Within PBEsol, neutral antisite Nb on the Co sublattice in NbRuCoNi (No. 47) (simulation box of 32 atoms) is found to have a density of states within about 0.4 eV of the Fermi energy of 0.878 states/eV per atom, a near-EF spin polarization of -7.37 %, a total spin magnetic moment of the cell of 4.381 μB and a maximum site-projected spin moment of 0.733 μB.
Within HSE06, the (11-20) face of LaMnSbO6 (No. 149) (5.1 Å thick) is found to have a theoretical band gap of 3.1 eV.
Neutral antisite W on the Nb sublattice in NbW7 (No. 166) (32-atom simulation cell, Nb-rich chemical potentials) was studied in r2SCAN, where its formation energy E_f equals 0.3 eV.
Cu5Al2Si (No. 139) was studied in TASK, where its density of states within about 0.2 eV of the Fermi energy equals 0.257 states/eV per atom.